DFT results

| Formula | Space group | System | Theory | Result |
|---|---|---|---|---|
| NbIr3Ga2 | P4/mmm | at p = 5 GPa | r2SCAN | electronic density of states near the Fermi level (within about 0.2 eV) 0.259 states/eV per atom; single-crystal elastic constant C13 218.3 GPa; single-crystal elastic constant C33 419.5 GPa; single-crystal elastic constant C44 138.3 GPa |
| HfTiW2C3 | Cm | on the lattice of TiNbW2C3 | r2SCAN | electronic density of states near the Fermi level (within about 0.2 eV) 0.326 states/eV per atom |